Simulation summary

[GGA-PBE] wurtzite CdO in P63mc: theoretical E_gap = 0.0 eV [experimental value: CdO (phase not stated): band gap 0.84 eV (low-temperature data where available)]
[TASK] HfSiO4 in F-43m: theoretical E_gap = 7.6 eV [experimental value: HfSiO4 (amorphous): band gap 6.0 eV]
[LDA] trigonal ordered CdS0.75Se0.25 in P3m1: theoretical E_gap = 0.6 eV
[GGA-PBE] Pb2ZrTiO6 in Pmm2, -2.25% biaxial strain in the (100) plane, other dimensions held: theoretical E_gap = 2.5 eV
[GGA-PBEsol] rhombohedral MoNSiTa in R3m, at 1.5 GPa: theoretical E_gap = 0.0 eV
[GGA-PBEsol] tetragonal BrClCsIn in P4mm: theoretical E_gap = 2.5 eV
[r²SCAN] orthorhombic AlN5Sc3Y in Imm2, +1.2% biaxial strain in the (010) plane: theoretical E_gap = 0.7 eV
[HSE06@PBE] cubic double perovskite Ba2MgO6W, +1.6% biaxial strain in the (001) plane: theoretical E_gap = 4.6 eV